- alpha-aluminium oxide, Cd-for-Al substitution, charge state -1: HSE06 (partly with r2SCAN force constants) + T-matrix (remark: not checked against measurements; the defect's scattering is probably a little low; a charged defect's resonance can depend on the cell's size) lowest resonant phonon-scattering frequency, sharp or broad, from the scattering phase shifts 3.4 THz
- rutile germanium oxide (space group P4_2/mnm, #136), Tc-for-Ge substitution, charge-state-specific ground-state geometry: HSE (remark: not checked against measurements) defect relaxation volume in charge state +1 at EF = E_VBM 4.4 Å^3, ΔV_rel (q = +1, EF = EC) 12.9 Å^3